Computed values

* La5Ag2Sn [I4/mcm]: r2SCAN meta-GGA average Bader volume of La 28.6 Å3, average Bader volume of Ag 32.2 Å3, average Bader volume of Sn 43.3 Å3
* Ba2Mg(BO3)2 [R-3m]: r2SCAN meta-GGA average Bader volume of Ba 21.6 Å3, average Bader volume of Mg 4.7 Å3, average Bader volume of B 1.6 Å3, average Bader volume of O 14.3 Å3
* SrTeSe2 [P1]: r2SCAN+rVV10 average Bader volume of Sr 19.9 Å3, average Bader volume of Te 31.6 Å3, average Bader volume of Se 33.6 Å3
* SbAs2P [Pm]: r2SCAN+rVV10 average Bader volume of Sb 25.7 Å3, average Bader volume of As 23.0 Å3, average Bader volume of P 23.6 Å3
* Pm6ZnSi2S14 [P3]: r2SCAN meta-GGA average Bader volume of Pm 18.1 Å3, average Bader volume of Zn 11.3 Å3, average Bader volume of Si 5.3 Å3, average Bader volume of S 26.8 Å3
* Sc2O2Se [P-3m1]: r2SCAN meta-GGA average Bader volume of Sc 9.2 Å3, average Bader volume of O 13.2 Å3, average Bader volume of Se 26.8 Å3
* Y6IrS4 [Cmcm]: r2SCAN meta-GGA average Bader volume of Y 16.8 Å3, average Bader volume of Ir 41.1 Å3, average Bader volume of S 27.0 Å3
* Cs2CaMgP2 [P-4m2]: r2SCAN+rVV10 average Bader volume of Cs 38.4 Å3, average Bader volume of Ca 14.1 Å3, average Bader volume of Mg 7.9 Å3, average Bader volume of P 44.0 Å3
* HfRhAuZn [I-4m2]: r2SCAN meta-GGA average Bader volume of Hf 12.7 Å3, average Bader volume of Rh 18.4 Å3, average Bader volume of Au 20.4 Å3, average Bader volume of Zn 12.7 Å3
* Y2MgAu4In [P4/mmm]: r2SCAN meta-GGA average Bader volume of Y 14.5 Å3, average Bader volume of Mg 6.4 Å3, average Bader volume of Au 27.7 Å3, average Bader volume of In 19.9 Å3
* ZrTi2In5 [I4/mmm]: r2SCAN meta-GGA average Bader volume of Zr 17.5 Å3, average Bader volume of Ti 14.0 Å3, average Bader volume of In 23.8 Å3
* YCr2Fe10 [Immm]: r2SCAN meta-GGA average Bader volume of Y 14.2 Å3, average Bader volume of Cr 12.2 Å3, average Bader volume of Fe 13.4 Å3